{"formula": "Sc₃S₄", "sg": "P1̄", "case": "chlorine at the sulfur position (4-fold site), 1 in every 16 substituted", "xc": "rVV10", "density of states N(E) averaged over approximately E_F ± 0.4 eV [states/eV per atom]": 0.368}
{"formula": "Fe6Ga", "sg": "R-3m", "case": "(0001) surface, 17.1 Å film", "xc": "r2SCAN meta-GGA", "E_surf [J/m²]": 2.88}
{"formula": "MgLaNi2Si2", "sg": "P-3m1", "case": "neutral Mg-on-La antisite, 24-atom cell, from the pure elements", "xc": "GGA-PBEsol", "E_form [eV]": 2.37}
{"formula": "Hf₃Ru₄Al", "sg": "Pmmm", "xc": "MACE-MPA-0 (machine-learned potential)", "average volume per atom [Å^3/atom]": 16.1}